Computed values

| Crystal | Symmetry | System | Theory | Volume change [%] |
|---|---|---|---|---|
| stannite Cu2ZnGeSe4 | I-42m | at 1 GPa | r²SCAN | -1.391 |
| Pb2SnZnTe4 | P4/mmm | at 8 GPa | r²SCAN | -12.98 |
| BaCoGa6 | P4/mmm | at 10 GPa | r²SCAN | -10.12 |
| BaMgIn3 | I-4m2 | at 1 GPa | r²SCAN | -2.309 |
| LiY2Cu2 | P4/mbm | at 8 GPa | r²SCAN | -10.77 |
| Ag2CuIn | P3m1 | at 8 GPa | r²SCAN | -7.003 |
| La2MoO6 | I-42m | at 3 GPa | r²SCAN | -2.601 |
| LiRhSe2 | P-3m1 | at 8 GPa | HSE06 | -10.10 |
| Ag3Zn2F7 | I4/mmm | at 8 GPa | r²SCAN | -7.404 |
| Ti3O | R32 | at 2 GPa | r²SCAN | -1.177 |
| C14 TiCr2 | - | at 6 GPa | r²SCAN | -2.649 |
| Ti2Co3Ni2Al3 | P4mm | at 6 GPa | PBEsol | -2.989 |
| Hf4ZrS6Se4 | P3m1 | at 0.5 GPa | HSE06+D3 | -2.266 |
| Mn2Cu9Sb | P4/mmm | at 3 GPa | PBEsol | -2.056 |
| MnCo2Ga3 | P4/mmm | at 8 GPa | PBEsol | -4.045 |
| Ga4BN4As | R3m | at 4 GPa | r2SCAN+rVV10 | -4.614 |